Simulation summary

formula & space group & method & N_4d(E_F) of Y in states/(eV·Y atom) & N_3d(E_F) of Co in states/(eV·Co atom) & N_3d(E_F) of Cu in states/(eV·Cu atom) \\
\hline
Y2CoCu & Amm2 & DFT (r2SCAN) & 0.78 & 0.57 & 0.068 \\